DFT results

According to DFT-r2SCAN, a Cd dopant on a Zr site (Cd$_{\mathrm{Zr}}$) in monoclinic zirconium dioxide (space group P2$_{1}$/c, No. 14) (total spin moment of 2 μB in the +2 charge state and 1 μB in the +1 charge state) (remark: the same atoms are lower as another defect; one charge would lose its carrier to a band; depends on the cell's size; the host itself traps this carrier about as well; this method missed its lab check) has a transition level above valence band (+2/+1) of -0.14 eV and a transition level below conduction band (+2/+1) of 4.30 eV.
According to r²SCAN ΔSCF, Te on As's site next to a vacancy of Al in zinc-blende AlAs (space group F-43m) (charge -2, atom: Al with 3 As at 2.45 Å and 1 Te at 2.63 Å, 2.6 Å from the defect) (remark: such values missed their lab check, which had only other elements; one k-point can split like atoms by about 0.3 eV) has a core-level Al 2p binding-energy shift (relative to the perfect crystal) of -0.43 eV, an initial-state part of the Al 2p shift (relative to the perfect crystal) of -0.39 eV and a final-state (screening) part of the Al 2p shift (relative to the perfect crystal) of -0.04 eV.
At the DFT-HSE06 level, Si on Al's site next to Si on Al's site in theta-Al2O3 (space group C2/m) (in its lowest form at each charge) (remark: not checked against measurements) shows a lowest principal value of the elastic dipole (positive if it expands the crystal) (charge 0) of -13.1 eV, a middle principal value of the elastic dipole (positive if it expands the crystal) (charge 0) of -0.6 eV and a highest principal value of the elastic dipole (positive if it expands the crystal) (charge 0) of 4.3 eV.
According to HISS, an Al–Al defect pair (Al$_{\mathrm{Ge}}$–Al$_{\mathrm{Ge}}$) in germanium (total spin moment of 1 μB in the -1 charge state and 0 μB in the -2 charge state) (remark: the pair isn't bound at some charges; such values missed their lab check) has an emission width at 0 K (electron capture at charge -1) of 0.16 eV and an emission width at 0 K (hole capture at charge -2) of 0.13 eV.
At the PBEsol on HSE06 geometries level, an Y–W defect pair (Y$_{\mathrm{Hf}}$–W$_{\mathrm{Hf}}$) in ordered Hf$_{0.5}$Zr$_{0.5}$O$_{2}$ (space group Pc, No. 7) (polar orthorhombic phase, Hf and Zr in alternate (001) planes, charge -1, spin 1, about C1 symmetry, nucleus: W with 7 O at 2.03 to 2.29 Å, part of the defect and with the most spin) (remark: transition-metal guests' couplings missed their lab check; the orbital term is left out, and may be large; the isotropic part lacks core polarization) shows an axial ¹⁸³W hyperfine coupling b (A∥ = a + 2b) of 8.89 MHz.
According to optB88-vdW//rev-vdW-DF2, CH2OH adsorbed on Ru(0001) precovered with 9.8 CO per nm² (1.02 nm² cell) (remark: the same calculation in rev-vdW-DF2 missed its lab check on clean surfaces) has a formation energy (against CH4(g), H2O(g) and H2(g)) of 0.84 eV and a change in adsorption energy from the clean surface (positive if weaker) of 0.02 eV.
According to DFT-r2SCAN, H segregant at the O-terminated Rh(111)/SiO$_{2}$(0001) coincidence interface (SiO$_{2}$ as α-quartz) (1 solute per 0.81 nm², 13:4 surface unit cell match, twist angle 13.9°, SiO$_{2}$ strain -1.5% and -1.5%) (remark: not checked against measurements; an idealized interface, with no sites tried inside the SiO2) has a segregation energy from an interstitial site in bulk Rh (negative if bound) (most stable site) of -1.46 eV.
At the HSE06 ΔSCF on r²SCAN+rVV10 geometries level, a C atom (in C2H6N; bonded to 3 H and N; C-N 1.46 Å) of reacted W(NtBu)2(NMe2)2 (split into C10H24N3W (on Al and N) and C2H6N (on Al)) on bare AlN(10-10) (coverage 0.59 per nm²) (remark: not checked against measurements; other products may be lower) shows a core-level C 1s binding-energy shift (relative to C bonded to 3 H and N in gaseous W(NtBu)2(NMe2)2) of -1.11 eV.